GaGeInTe₃ (P3m1, trigonal), (112̄0)-oriented surface, film 6.3 angstroms in thickness; r²SCAN; VBM depth below vacuum 4.49 eV
Fe3Co2PtNi6 (Pm); r²SCAN; mean atomic volume 11.4 Å3/atom